First-principles data

hexagonal rubidium magnesium chloride(11-20) [P63/mmc]; r2SCAN+rVV10; surface energy σ: 0.35 J/m2
Mg15PtHf8O32 [P1], (2-11) surface; r²SCAN; surface energy σ: 0.97 J/m2